DFT results

compound, symmetry, functional, remark, density of states within about 0.2 eV of the Fermi energy [states/eV per atom]
Cu2 Ga1 Ta1, "Fm-3m, no. 225", DFT (LDA), doubtful, 0.493